DFT results

1. AlCoU (space group P6̄2m): r2SCAN spectral reflectance R(λ) at 450 nm 55 %, spectral reflectance R(λ) at 550 nm 56 %, spectral reflectance R(λ) at 633 nm 59 %, spectral reflectance R(λ) at 650 nm 59 %
2. Bi₃Se₂Te₂ (space group C2/m): r2SCAN+rVV10 spectral reflectance R(λ) at 450 nm 57 %, spectral reflectance R(λ) at 550 nm 56 %, spectral reflectance R(λ) at 633 nm 53 %, spectral reflectance R(λ) at 650 nm 52 %
3. Al₂Au₃ (space group Pnma): r2SCAN spectral reflectance R(λ) at 450 nm 67 %, spectral reflectance R(λ) at 550 nm 66 %, spectral reflectance R(λ) at 633 nm 70 %, spectral reflectance R(λ) at 650 nm 70 %
4. CoGeMg₂ (space group P6₃/mmc): r2SCAN spectral reflectance R(λ) at 450 nm 44 %, spectral reflectance R(λ) at 550 nm 44 %, spectral reflectance R(λ) at 633 nm 57 %, spectral reflectance R(λ) at 650 nm 57 %
5. Cu₂LaSn₂ (space group P2₁/m): r2SCAN spectral reflectance R(λ) at 450 nm 51 %, spectral reflectance R(λ) at 550 nm 52 %, spectral reflectance R(λ) at 633 nm 53 %, spectral reflectance R(λ) at 650 nm 53 %
6. AlPt₄Si (space group P4/mmm): r2SCAN spectral reflectance R(λ) at 450 nm 59 %, spectral reflectance R(λ) at 550 nm 66 %, spectral reflectance R(λ) at 633 nm 64 %, spectral reflectance R(λ) at 650 nm 65 %
7. Ni5Cu5Zn2 (space group C2/m): r2SCAN spectral reflectance R(λ) at 450 nm 56 %, spectral reflectance R(λ) at 550 nm 58 %, spectral reflectance R(λ) at 633 nm 62 %, spectral reflectance R(λ) at 650 nm 63 %
8. Mg₅N₈Nb₃ (space group R3̄m): r2SCAN spectral reflectance R(λ) at 450 nm 30 %, spectral reflectance R(λ) at 550 nm 27 %, spectral reflectance R(λ) at 633 nm 24 %, spectral reflectance R(λ) at 650 nm 23 %